Calculated properties

F₆LiPtTl (P-31c) by r2SCAN -> electrons per atom (filled shells, F 2p) 5.6, band centre from the valence band top (filled shells, F 2p) -3.71 eV
BiYZr (P4/nmm) by r2SCAN+rVV10 -> electrons per atom (filled shells, Y 4d) 2.2, band centre from the Fermi level (filled shells, Y 4d) -1.96 eV, electrons per atom (filled shells, Zr 4d) 3.2, band centre from the Fermi level (filled shells, Zr 4d) -1.45 eV, electrons per atom (filled shells, Bi 6s) 1.5, band centre from the Fermi level (filled shells, Bi 6s) -11.67 eV
Bi₂IO₄Pr (P4/mmm) by r2SCAN -> electrons per atom (filled shells, O 2p) 5.0, band centre from the valence band top (filled shells, O 2p) -2.41 eV, electrons per atom (filled shells, I 5p) 5.5, band centre from the valence band top (filled shells, I 5p) -1.30 eV
AlAuS₂ (P2/c) by r2SCAN -> electrons per atom (filled shells, Au 5d) 9.6, band centre from the valence band top (filled shells, Au 5d) -3.58 eV, electrons per atom (filled shells, Al 3p) 1.7, electrons per atom (filled shells, S 3p) 4.7, band centre from the valence band top (filled shells, S 3p) -4.01 eV
C₇H₅IO (P2₁2₁2₁) by r2SCAN+rVV10 -> electrons per atom (filled shells, I 5p) 4.9, band centre from the valence band top (filled shells, I 5p) -1.54 eV
As₂Mn₂Yb (P-3m1) by r2SCAN -> electrons per atom (filled shells, Yb 5d) 1.9, electrons per atom (filled shells, Yb 4f) 13.8, band centre from the Fermi level (filled shells, Yb 4f) -0.33 eV, electrons per atom (filled shells, Mn 3d) 5.5, band centre from the Fermi level (filled shells, Mn 3d) -3.82 eV, electrons per atom (filled shells, As 4s) 1.5
PtSn₃Ti₁₂ (Pmmm) by r2SCAN -> electrons per atom (filled shells, Sn 5p) 3.3, band centre from the Fermi level (filled shells, Sn 5p) -3.14 eV
ZrCo6Ga5 (Cmmm) by r2SCAN -> electrons per atom (filled shells, Ga 4p) 2.4, band centre from the Fermi level (filled shells, Ga 4p) -4.27 eV